Computed values

We ran PBEsol+DMFT on iron-site tantalum (TaFe) in CsCl-type FeAl (substituted fraction x = 1/16) and found that its maximum dynamically screened moment of a d shell in the paramagnetic state is 0.614 μ_B and its instantaneous d-shell moment (maximum over sites) is 1.770 μ_B.
When tetragonal Ni₄Pt₄Cu (I4/mmm) is calculated with SOGGA (remark: doubtful: it includes the strain energy of another functional's geometry), the alloy formation enthalpy from the I4/mmm parent compounds Ni₈Cu and Pt₈Cu is -8.880 meV/atom.
When monoclinic LaY₂Fe₄Ni₅ (C2) is calculated with r2SCAN, the formation energy per atom is -0.15 eV atom⁻¹.
When LaSnSe (I4/mmm) is calculated with PET-OMAD-S (machine-learned potential) (remark: without LO-TO splitting), the top zone-centre optical mode is 140 1/cm.
When silicon-site gallium (GaSi) in scheelite-type ZrSiO₄ (substituted fraction x = 1/10) is calculated with optB88-vdW (remark: doubtful: the moment doesn't fit the electron count, so bands are partly filled on this k-mesh), the M_tot per cell is 0.879 μ_B and the highest spin magnetic moment among all atomic sites is 0.066 μ_B.
When a neutral In-on-Hf antisite in Hf2In4Ga (P4/mbm) (28-atom cell, from the pure elements) is calculated with LDA (remark: doubtful: it includes the strain energy of another functional's geometry), the defect formation enthalpy ΔHf is 1.43 eV.
We ran r2SCAN on a neutral missing platinum atom (VPt) (site 2 of 5) in tetragonal MnPt₁₄Pd (P4/mmm) (32-atom supercell) and found that its near-Fermi-level density of states (DOS, window half-width ≈ 0.4 eV) is 1.168 states/eV per atom, its spin polarisation in the vicinity of the Fermi level is -0.26 % and its highest spin magnetic moment among all atomic sites is 4.257 μ_B.
We ran vdW-DF on a neutral Ag-on-Co antisite in Sc5Co2Ag (Fmmm) (32-atom cell) and found that its near-Fermi-level density of states (DOS, window half-width ≈ 0.4 eV) is 1.081 states/eV per atom.
When selenium-site arsenic (AsSe) (next to 1 Rh and 2 Sb) in a sheet of RhSbSe₄ (substituted fraction x = 1/24) is calculated with HISS (remark: doubtful), the M_tot per cell is 1 μ_B.
We ran rev-vdW-DF2 on an ultrathin sheet of monoclinic SbSeO (C2) (4 layers thick) and found that its calculated energy band gap is 0.98 eV.
When Cs2BiF6 (Fm-3m) is calculated with PBEsol (remark: doubtful: the average over energy may be far from the value at the Fermi level itself, and can even change the other way), the near-Fermi-level density of states (DOS, window half-width ≈ 0.2 eV) is 0.543 states/eV per atom.
We ran rVV10 on P substituting for Se (site 3 of 3) in Ga4Se3S (Pmc21) (1 in 12) and found that its energy of substitution is 1.30 eV.